DFT results

We ran DFT (r2SCAN) on MgTaAu2 (I4/mmm, #139) and found that its calculated VBM–CBM gap is 0.0 eV. When LaRu2GeP (I4mm, #107) (using the SrRu2GeP cell parameters) is calculated with hybrid DFT (HSE06), the calculated VBM–CBM gap is 0.0 eV.